According to r2SCAN + T-matrix and Boltzmann transport, Ta on Si's site in β-Si3N4 [P63/m] (charge +1, no free-carrier scattering, 1e20 defects/cm³, averaged over directions) (remark: this method missed its lab check on dopants that give free carriers; the defect's scattering is probably a little low; this method makes the pure crystal's conductivity far too high) has a lattice thermal conductivity at 200 K of 74.1 W/(m K), a lattice thermal conductivity at 400 K of 50.2 W/(m K) and a lattice thermal conductivity at 600 K of 38.2 W/(m K).
At the HSE06 (partly with r2SCAN force constants) + T-matrix and Boltzmann transport level, Ir on Si's site in diamond cubic Si [Fd-3m] (neutral, 1 unpaired electron, 1e20 defects/cm³) (remark: the same calculation in r2SCAN missed its lab check; leaves out scattering by the defect's spin or reorientation; rough, as its electronic state depends on the k-points) shows a lattice thermal conductivity at 200 K of 55.7 W/(m K), a lattice thermal conductivity at 400 K of 37.7 W/(m K) and a lattice thermal conductivity at 600 K of 29.1 W/(m K).
According to HSE06 (partly with r2SCAN force constants) + T-matrix and Boltzmann transport, a tungsten atom occupying an aluminum lattice site in zinc-blende aluminum arsenide [F$\bar{4}$3m] (charge state +1, 2 unpaired electrons, free-carrier scattering neglected, defect concentration 1 × 10²⁰ cm⁻³) (remark: the same calculation in r2SCAN missed its lab check on dopants that give free carriers; the defect's scattering is probably a little low; leaves out scattering by the defect's spin or reorientation) has a lattice thermal conductivity at 200 K of 39.4 W/(m K), a lattice thermal conductivity at 400 K of 24.7 W/(m K) and a lattice thermal conductivity at 600 K of 18.4 W/(m K).
According to PBEsol (partly with r2SCAN force constants) + T-matrix and Boltzmann transport, an oxygen interstitial defect in w-aluminum nitride (uncharged defects at 1E20/cm3, mean over crystal directions) (remark: the same calculation in r2SCAN missed its lab check) has a lattice thermal conductivity at 200 K of 263 W/(m K), a lattice thermal conductivity at 400 K of 130 W/(m K) and a lattice thermal conductivity at 600 K of 88.2 W/(m K).
At the PBEsol (partly with r2SCAN force constants) + T-matrix and Boltzmann transport level, interstitial Al in C [Fd-3m] (charge +2, 1 unpaired electron, no free-carrier scattering, 1e20 defects/cm³) (remark: the same calculation in r2SCAN missed its lab check on dopants that give free carriers; leaves out scattering by the defect's spin or reorientation; from a small supercell, whose images affect the defect strongly) shows a lattice thermal conductivity at 200 K of 1150 W/(m K), a lattice thermal conductivity at 400 K of 423 W/(m K) and a lattice thermal conductivity at 600 K of 344 W/(m K).
According to HSE06 (partly with r2SCAN force constants) + T-matrix and Boltzmann transport, a lithium atom occupying an aluminum lattice site in alpha-alumina [R$\bar{3}$c] (charge state -2, free-carrier scattering neglected, defect concentration 1 × 10²⁰ cm⁻³, directionally averaged) (remark: the same calculation in r2SCAN missed its lab check on dopants that give free carriers; the defect's scattering is probably a little low) has a lattice thermal conductivity at 200 K of 61.0 W/(m K), a lattice thermal conductivity at 400 K of 23.7 W/(m K) and a lattice thermal conductivity at 600 K of 15.4 W/(m K).
At the HSE06 (partly with r2SCAN force constants) + T-matrix and Boltzmann transport level, a gold atom occupying a carbon lattice site in 3C-silicon carbide [F$\bar{4}$3m] (defects of charge +3 at 1 × 10²⁰ cm⁻³, no scattering by free electrons or holes) (remark: the same calculation in r2SCAN missed its lab check on dopants that give free carriers; the defect's scattering is probably a little low; from a small supercell, whose images affect the defect strongly) shows a lattice thermal conductivity at 200 K of 186 W/(m K), a lattice thermal conductivity at 400 K of 140 W/(m K) and a lattice thermal conductivity at 600 K of 109 W/(m K).
At the HSE06 (partly with r2SCAN force constants) + T-matrix and Boltzmann transport level, a tin atom occupying a phosphorus lattice site in zinc-blende aluminum phosphide [F$\bar{4}$3m] (defects of charge -1 at 1 × 10²⁰ cm⁻³, no scattering by free electrons or holes) (remark: the same calculation in r2SCAN missed its lab check on dopants that give free carriers; the defect's scattering is probably a little low) shows a lattice thermal conductivity at 200 K of 58.2 W/(m K), a lattice thermal conductivity at 400 K of 34.2 W/(m K) and a lattice thermal conductivity at 600 K of 24.7 W/(m K).
According to HSE06 (partly with r2SCAN force constants) + T-matrix and Boltzmann transport, a zinc interstitial defect in zinc-blende GeSi [F$\bar{4}$3m] (ordered model, charge q = 0, n$_{def}$ = 1×10²⁰ cm⁻³) (remark: the same calculation in r2SCAN missed its lab check; from a small supercell, whose images affect the defect strongly; the real, disordered material conducts heat much less well) has a lattice thermal conductivity at 200 K of 73.3 W/(m K), a lattice thermal conductivity at 400 K of 41.8 W/(m K) and a lattice thermal conductivity at 600 K of 31.3 W/(m K).
At the HSE06 (partly with r2SCAN force constants) + T-matrix and Boltzmann transport level, As on N's site in BN [F-43m] (charge +2, no free-carrier scattering, 1e20 defects/cm³) (remark: the same calculation in r2SCAN missed its lab check on dopants that give free carriers; the defect's scattering is probably a little low; rough, as its electronic state depends on the k-points; the force constants are rough) shows a lattice thermal conductivity at 200 K of 427 W/(m K), a lattice thermal conductivity at 400 K of 236 W/(m K) and a lattice thermal conductivity at 600 K of 208 W/(m K).
According to PBEsol (partly with r2SCAN force constants) + T-matrix and Boltzmann transport, S on O's site in ZnInGaO4 [R3m] (ordered model, (1 Ga + 3 Zn)-coordinated O site, neutral, 1e20 defects/cm³, averaged over directions) (remark: the same calculation in r2SCAN missed its lab check; the real, disordered material conducts heat much less well) has a lattice thermal conductivity at 200 K of 33.7 W/(m K), a lattice thermal conductivity at 400 K of 14.6 W/(m K) and a lattice thermal conductivity at 600 K of 9.32 W/(m K).
At the r2SCAN + T-matrix and Boltzmann transport level, a copper atom occupying a gallium lattice site in zinc-blende gallium arsenide [F$\bar{4}$3m] (defects of charge -2 at 1 × 10²⁰ cm⁻³, no scattering by free electrons or holes) (remark: this method missed its lab check on dopants that give free carriers; the defect's scattering is probably a little low; the change in the bonds probably reaches beyond the atoms calculated) shows a lattice thermal conductivity at 200 K of 52.5 W/(m K), a lattice thermal conductivity at 400 K of 26.1 W/(m K) and a lattice thermal conductivity at 600 K of 17.1 W/(m K).
At the PBEsol (partly with r2SCAN force constants) + T-matrix and Boltzmann transport level, Ba on Ga's site in wurtzite GaN [P63mc] (charge -1, no free-carrier scattering, 1e20 defects/cm³, averaged over directions) (remark: the same calculation in r2SCAN missed its lab check on dopants that give free carriers; the defect's scattering is probably a little low; from a small supercell, whose images affect the defect strongly) shows a lattice thermal conductivity at 200 K of 103 W/(m K), a lattice thermal conductivity at 400 K of 64.2 W/(m K) and a lattice thermal conductivity at 600 K of 48.5 W/(m K).
According to PBEsol (partly with r2SCAN force constants) + T-matrix and Boltzmann transport, a gadolinium atom occupying a magnesium lattice site in B1 magnesium oxide (defects of charge +1 at 1 × 10²⁰ cm⁻³, no scattering by free electrons or holes) (remark: the same calculation in r2SCAN missed its lab check on dopants that give free carriers; the defect's scattering is probably a little low) has a lattice thermal conductivity at 200 K of 48.3 W/(m K), a lattice thermal conductivity at 400 K of 28.2 W/(m K) and a lattice thermal conductivity at 600 K of 19.3 W/(m K).
At the PBEsol (partly with r2SCAN force constants) + T-matrix and Boltzmann transport level, a phosphorus atom occupying an oxygen lattice site in cubic indium oxide (charge state +1, off-center P, free-carrier scattering neglected, defect concentration 1×10²⁰ cm⁻³) (remark: the same calculation in r2SCAN missed its lab check on dopants that give free carriers; the defect's scattering is probably a little low) shows a lattice thermal conductivity at 200 K of 14.1 W/(m K), a lattice thermal conductivity at 400 K of 7.39 W/(m K) and a lattice thermal conductivity at 600 K of 5.26 W/(m K).
According to r2SCAN + T-matrix and Boltzmann transport, an arsenic atom occupying a phosphorus lattice site in zinc-blende gallium phosphide [F$\bar{4}$3m] (neutral charge state, defect density 1×10²⁰ cm⁻³) (remark: this method missed its lab check) has a lattice thermal conductivity at 200 K of 98.6 W/(m K), a lattice thermal conductivity at 400 K of 50.2 W/(m K) and a lattice thermal conductivity at 600 K of 33.3 W/(m K).